First-principles data

BaCd (Pm-3m, cubic) was studied in LDA, where its near-Fermi-level density of states (DOS, window half-width ≈ 0.2 eV) equals 0.751 states/eV per atom and its average electron speed at the Fermi level equals 5.958 10⁵ m/s.